| compound | space group | case | expt. | theory | remark | result |
|---|---|---|---|---|---|---|
| Li6 O4 Zn1 | P42/nmc | - | - | HSE06 | - | optical permittivity ε_opt 2.88; real part of the refractive index 1.70; optical birefringence 0.035; normal-incidence reflectivity from ε_∞ 0.067; electronic dipole polarizability 8.94 Å³ per formula unit |
| rhombohedral Fe3B7O13Cl | - | T/K = 300 | - | r²SCAN+U | - | lattice thermal conductivity κ_L 10 W/m·K; isotopically pure lattice thermal conductivity 10 W/m·K; lattice contribution to the thermal conductivity with 100 nm grains 5.1 W/m·K; lattice thermal diffusivity α_L 4.2 mm²/s; heat capacity at constant volume (C_v) 2.40 MJ/(m³ K); heat-capacity-weighted anharmonic linewidth-to-frequency ratio in percent 0.83 |
| AgInCr4Se8 | F-43m | - | - | r²SCAN and HSE06 | signs depend on the cell's orientation | d14 coefficient -0.5 pC/N |
| Al2 Mg1 O4 | P3m1 | T/K = 300 | Al2 Mg1 O4 (spinel, Fd-3m): thermal conductivity 14.6 W/(m K) (300 K) | r²SCAN | - | lattice thermal conductivity κ_L 25 W/m·K; isotopically pure lattice thermal conductivity 26 W/m·K; lattice contribution to the thermal conductivity with 100 nm grains 13 W/m·K; lattice thermal diffusivity α_L 8.7 mm²/s; heat capacity at constant volume (C_v) 2.90 MJ/(m³ K); heat-capacity-weighted anharmonic linewidth-to-frequency ratio in percent 0.79 |